DFT results

BEEF-vdW run on La-Y-Li-Ag compound LaY₂Li₂Ag (space group I4mm, no. 107) finished: formation energy = 0.0 eV atom⁻¹
r²SCAN run on manganese iron sulfide (MnFeS₃) (space group P2₁/m, no. 11) (remark: doubtful) finished: formation energy = -0.6 eV atom⁻¹
PET-OMat-S (machine-learned potential) run on zirconium titanium vanadium nitride (Zr₂Ti₂VN₅) (space group I4mm, no. 107) finished: formation energy = -1.6 eV atom⁻¹
HSE run on Zr-Zn-Al compound Zr₂ZnAl (space group Amm2, no. 38) (remark: doubtful: it includes the strain energy of another functional's geometry) finished: formation energy = -0.4 eV atom⁻¹
GGA-PBEsol run on Mg-Cu-Al compound Mg₂CuAl (space group P4mm, no. 99) finished: formation energy = -0.1 eV atom⁻¹
r²SCAN run on Y4N2S2Se (space group C2/m) finished: formation energy = -2.2 eV atom⁻¹
DFT-LDA run on SnSi₅C₂ (space group Pmm2, no. 25) (remark: doubtful: it includes the strain energy of another functional's geometry) finished: formation energy = 0.4 eV atom⁻¹
HSE run on cesium potassium sodium sulfide (Cs₆KNaS₄) (space group I4̄2m, no. 121) finished: formation energy = -1.0 eV atom⁻¹
HSE run on tantalum tungsten arsenide (TaW₅As₆) (space group Amm2, no. 38) (remark: doubtful: it includes the strain energy of another functional's geometry) finished: formation energy = 0.0 eV atom⁻¹
rVV10 run on MoBr₂Cl₂ (space group C2/m, no. 12) finished: formation energy = -1.0 eV atom⁻¹
HSE run on Zr-Ti-Co compound ZrTi₄Co (space group P4/mmm, no. 123) (remark: doubtful: it includes the strain energy of another functional's geometry) finished: formation energy = -0.1 eV atom⁻¹
SevenNet-0 (machine-learned potential) run on GeSbTe3 (space group P21/m) (remark: doubtful: it includes the strain energy of another functional's geometry) finished: formation energy = -0.1 eV atom⁻¹